compound	case	functional	remark	energy of the segregated solute minus that of the solute on a substitutional site in bulk Si [eV]
As substituting for Si at the Σ19 (331)[1-10] symmetric tilt grain boundary in diamond-cubic Si	substituting on the most compressed Si site, charge 0, one solute atom per 0.97 nm²	DFT (r2SCAN)	not checked against measurements; a carrier is delocalized, so it depends on the cell's size	-0.22